DFT results

## InMnVF6 (11-20) surface (P312, No. 149), film thickness 5.5 Å
GGA-PBEsol results
electron affinity: 3.24 eV

## ZrTi2VS8 (P-1), neutral Ti vacancy (site 1 of 2), 36-atom cell, from the pure elements
r²SCAN+D3(BJ)-ATM results
remark: doubtful: it includes the strain energy of another functional's geometry
formation energy: 6.65 eV

## Ti3InS6 (R-3), (11-20) surface, 5.8 Å film
MACE-MPA-0 (machine-learned potential) results
surface energy: 0.36 J/m²

## SrSnS2 (P21/m), (100) surface, 8.4 Å film
HSE results
electron affinity: 2.84 eV